{"compound": "trigonal Ca₃AuAl₃Ge₂", "space_group": "P31m, trigonal", "system": "point defect V_Al[0], supercell size: 27 atoms", "method": "HSE06 hybrid DFT", "density of states within about 0.4 eV of the Fermi level [states/eV per atom]": 0.212}
{"compound": "tetragonal Ca₅Cu₂Cd", "space_group": "I4/mcm, tetragonal", "method": "r²SCAN+D3(BJ)-ATM+SOC", "density of states within about 0.4 eV of the Fermi level [states/eV per atom]": 0.654}
{"compound": "monoclinic Ni₄Al", "space_group": "C2/m, monoclinic", "method": "BLYP", "density of states within about 0.4 eV of the Fermi level [states/eV per atom]": 1.279}
{"compound": "monoclinic La₆PS₅", "space_group": "C2/m, monoclinic", "method": "HSE06 hybrid DFT", "density of states within about 0.4 eV of the Fermi level [states/eV per atom]": 0.401}
{"compound": "TiCo7Ni", "space_group": "Imm2", "method": "GGA-PBEsol", "density of states within about 0.4 eV of the Fermi level [states/eV per atom]": 1.171, "spin polarisation near the Fermi level [%]": -54.81, "largest spin moment on one atom [μB]": 1.389, "energy of mixing from TiNi8 and TiCo8 in the I4/mmm structure [meV/atom]": 8.058}
{"compound": "monoclinic IrPt₄Pd₃", "space_group": "C2/m, monoclinic", "system": "point defect V_Pd[0] (next to 4 Pd and 8 Pt), supercell size: 32 atoms", "method": "mBEEF", "density of states within about 0.4 eV of the Fermi level [states/eV per atom]": 1.353}
{"compound": "tetragonal ScZr₂Al", "space_group": "P4/mmm, tetragonal", "system": "point defect Hf_Zr, with 12.5% hafnium", "method": "optPBE-vdW", "density of states within about 0.4 eV of the Fermi level [states/eV per atom]": 0.984}
{"compound": "trigonal Zr₆RuBi₂", "space_group": "P31m, trigonal", "system": "point defect V_Bi[0], supercell size: 27 atoms", "method": "HSE06 hybrid DFT", "density of states within about 0.4 eV of the Fermi level [states/eV per atom]": 0.728}
{"compound": "tetragonal Ba₂CoAgN", "space_group": "P4/mmm, tetragonal", "method": "r²SCAN+SOC", "density of states within about 0.4 eV of the Fermi level [states/eV per atom]": 0.469}
{"compound": "rhombohedral Ge₂BiGaTe₅", "space_group": "R3m, rhombohedral", "system": "point defect V_Bi[0], supercell size: 36 atoms", "method": "DFT-LDA", "remark": "doubtful", "density of states within about 0.4 eV of the Fermi level [states/eV per atom]": 0.477}
{"compound": "La12Y3In", "space_group": "P4/mmm", "system": "neutral In interstitial, 32-atom cell", "method": "r²SCAN+SOC", "density of states within about 0.4 eV of the Fermi level [states/eV per atom]": 1.246}
{"compound": "tetragonal Mo₄Cr", "space_group": "I4/m, tetragonal", "method": "HSE06 hybrid DFT", "density of states within about 0.4 eV of the Fermi level [states/eV per atom]": 0.482}
{"compound": "tetragonal cobalt distannide (CoSn₂)", "space_group": "I4/mcm, tetragonal", "method": "vdW-DF2", "density of states within about 0.4 eV of the Fermi level [states/eV per atom]": 0.569}
{"compound": "trigonal BaCaPt₂Ga₂", "space_group": "P3̄m1, trigonal", "method": "GGA-PBEsol", "density of states within about 0.4 eV of the Fermi level [states/eV per atom]": 0.589}
{"compound": "Rb2PdPtO4", "space_group": "Pm", "system": "neutral Pt vacancy, 32-atom cell", "method": "GGA-PBEsol", "remark": "doubtful: it relaxed to a cell whose proportions differ from the given one's by over 8%", "density of states within about 0.4 eV of the Fermi level [states/eV per atom]": 0.763}
{"compound": "trigonal PdNiGe", "space_group": "P31m, trigonal", "method": "DFT-LDA", "density of states within about 0.4 eV of the Fermi level [states/eV per atom]": 0.322}
{"compound": "orthorhombic PdCu₂Ag₆", "space_group": "Immm, orthorhombic", "method": "optB86b-vdW", "density of states within about 0.4 eV of the Fermi level [states/eV per atom]": 0.272}
{"compound": "hexagonal niobium (Nb)", "space_group": "P6₃/mmc, hexagonal", "method": "r2SCAN meta-GGA", "density of states within about 0.4 eV of the Fermi level [states/eV per atom]": 0.807}
{"compound": "Ti2AlN", "space_group": "P63/mmc", "method": "GGA-PBEsol", "density of states within about 0.4 eV of the Fermi level [states/eV per atom]": 0.441}
{"compound": "niobium gallium carbide MAX phase", "system": "point defect O_C, on 1 of 8 sublattice sites", "method": "TM", "density of states within about 0.4 eV of the Fermi level [states/eV per atom]": 0.435}
{"compound": "HfMn8Al3", "space_group": "P3m1", "system": "neutral Hf-on-Al antisite (next to 3 Al, 1 Hf and 12 Mn), 36-atom cell", "method": "GGA-PBEsol", "density of states within about 0.4 eV of the Fermi level [states/eV per atom]": 1.056, "spin polarisation near the Fermi level [%]": 1.67, "net spin moment of the cell [μB]": 1.739, "largest spin moment on one atom [μB]": 0.524}
{"compound": "Nb₂TiSe₆", "system": "point defect Cl_Se (next to 1 Nb and 2 Ti) in a sheet, on 1 of 18 sublattice sites", "method": "r²SCAN-L", "density of states within about 0.4 eV of the Fermi level [states/eV per atom]": 0.409}
{"compound": "Zr3CuAl3Si2", "space_group": "P31m", "method": "optB88-vdW", "density of states within about 0.4 eV of the Fermi level [states/eV per atom]": 0.393}
{"compound": "SrNi3Si2", "space_group": "P63/mmc", "system": "neutral B interstitial, 36-atom cell", "method": "mBEEF", "density of states within about 0.4 eV of the Fermi level [states/eV per atom]": 0.451}
{"compound": "monoclinic Ag₆Sn₅", "space_group": "C2/m, monoclinic", "method": "r²SCAN+SOC", "density of states within about 0.4 eV of the Fermi level [states/eV per atom]": 0.341}
{"compound": "La5Ru2Au", "space_group": "Fmmm", "system": "neutral Au vacancy, 32-atom cell", "method": "v2-sregTM", "density of states within about 0.4 eV of the Fermi level [states/eV per atom]": 0.955}
{"compound": "tetragonal ZrTaNb₂", "space_group": "P4/mmm, tetragonal", "system": "point defect W_Nb, with 25% tungsten", "method": "optB88-vdW", "density of states within about 0.4 eV of the Fermi level [states/eV per atom]": 1.438}
{"compound": "rhombohedral Hf₂RuAl₃", "space_group": "R3̄m, rhombohedral", "method": "GGA-PBEsol", "density of states within about 0.4 eV of the Fermi level [states/eV per atom]": 0.762}
{"compound": "LaAuAs", "space_group": "P63/mmc", "system": "Pt substituting for Au, 1 in 8", "method": "GGA-PBEsol", "density of states within about 0.4 eV of the Fermi level [states/eV per atom]": 0.653}
{"compound": "hexagonal Nb₂Mo₂AlC₃", "space_group": "P6₃/mmc, hexagonal", "method": "r²SCAN+SOC", "density of states within about 0.4 eV of the Fermi level [states/eV per atom]": 0.447}
{"compound": "orthorhombic Zr₃AlS", "space_group": "Cmcm, orthorhombic", "system": "point defect Sᵢ[0], supercell size: 30 atoms", "method": "DFT-LDA", "density of states within about 0.4 eV of the Fermi level [states/eV per atom]": 0.621}
{"compound": "hexagonal Ta₄V₃", "space_group": "P6/mmm, hexagonal", "system": "point defect Vac_Ta[0] (15-fold site), supercell size: 28 atoms", "method": "r²SCAN+SOC", "density of states within about 0.4 eV of the Fermi level [states/eV per atom]": 1.038}